Computed values

| crystal | symmetry | system | functional | remark | substitution energy [eV] |
|---|---|---|---|---|---|
| Ti2NBr | P-6m2 | C substituting for N, under -1% of biaxial strain in the (0001) plane (on the ordered crystal's own axes), 1 in 9 | r2SCAN meta-GGA | - | 1.65 |
| Ga2SbBi | I-42d | Te_Bi, sublattice concentration 1/8 | PET-OMat-S (machine-learned potential) | - | -0.51 |
| ZrTi3O8 | C222 | Ta_Ti (site 1 of 2), sublattice concentration 1/9 | MACE-MPA-0 (machine-learned potential) | - | 0.26 |
| SnSe2O6 | Pa-3 | V substituting for Sn, 1 in 4 | DFT (PBE) | doubtful | -1.85 |
| Al2Cu | P-3m1 | Sn_Al, sublattice concentration 1/18 | optB88-vdW | doubtful: it includes the strain energy of another functional's geometry | 1.18 |
| W2Mo2S7Se | P3m1 | Br_Se, sublattice concentration 1/4 | PBE+D3(BJ) | - | 1.06 |
| WMoS3Te | P3m1 | I_Te, sublattice concentration 1/4 | optB88-vdW | doubtful: it includes the strain energy of another functional's geometry | 0.89 |
| TaWS4 | P-6m2 | Al_W, sublattice concentration 1/4 | MACE-MPA-0 (machine-learned potential) | doubtful: it includes the strain energy of another functional's geometry | 1.04 |
| Sn2Ge3Si3 | P3m1 | Ga_Si (site 3 of 3), sublattice concentration 1/12 | rSCAN | doubtful: it includes the strain energy of another functional's geometry | -0.31 |
| In4AlP5 | Cm | Pb substituting for In (site 2 of 4), 1 in 12 | PET-OMat-S (machine-learned potential) | - | 1.32 |
| Si6C5Ge | Cm | As_C (site 3 of 5), sublattice concentration 1/15 | PBE+D3 | doubtful: it includes the strain energy of another functional's geometry | 1.48 |
| W2CuAl5 | Cmmm | Li_Cu, (110)-oriented, in-plane biaxial strain of +1.6%, 1 of 4 sites doped | PET-OMat-S (machine-learned potential) | - | 0.15 |
| C15 LuFe2 | Fd-3m | Mn_Fe, sublattice concentration 1/16 | PET-OMat-S (machine-learned potential) | - | 0.23 |
| HfSiC2 | P3m1 | Al substituting for Si (site 1 of 2), 1 in 18 | r2SCAN meta-GGA | - | 1.04 |
| LiPt6Cd | P4/mmm | Ag substituting for Cd, 1 in 4 | PET-OMat-S (machine-learned potential) | - | 0.77 |
| Zr4CN3 | P2/m | Cl_N (site 1 of 3), sublattice concentration 1/12 | r2SCAN meta-GGA | - | 3.03 |